Computed values

When P on Si's site with added H near the interface of HfO2/SiO2 on Si(001) (2.1 Å into the Si from interface 1, the upper (001) face of Si against SiO2) is calculated with TASK (remark: one site in one model; shallow levels aren't counted; includes a wider rearrangement of the stack), the defect charge stable across the Si bandgap is 0.00 e.